DFT results

At the BLYP level, an isolated sheet of BiSbTe3 shows an electron affinity of 4.15 eV.
At the GFN1-xTB (tight binding) level, ordered Sn0.375Si0.625 (P3m1, #156) shows a lowest optical phonon at the zone centre (negative if imaginary) of 31.15 cm⁻¹.
At the MACE-MPA-0 (machine-learned potential) level, KRbCu2O3 (R-3m, #166) (remark: without LO-TO splitting) shows a top optical phonon of 712 cm-1.
At the PBE level, an isolated sheet of GeS shows an ionization energy of 5.12 eV.
According to GW (G0W0@PBE), NaYF4 (R-3m, #166) (under uniaxial strain of +1% in the [0001] direction) has a calculated band gap of 10.15 eV.
At the vdW-DF level, ZrCo2 (Fd-3m, #227) (using the ZrW2 cell parameters) shows a net moment of 0.65 μB/atom.
According to EAM (force field), Fe2PdPt (P3m1) has an elastic constant C44 of 44.61 GPa, a Poisson's ratio (Hill average) of 0.363, a longitudinal speed of sound in a polycrystal of 4.238 km/s, a transverse speed of sound in a polycrystal of 1.962 km/s and an elastic Debye temperature of 279.0 K.
At the r2SCAN level, Mn2NiCu (R3m, #160) ([0001]–[11-20] shear strain: +1.2%) shows a calculated band gap of 0.00 eV.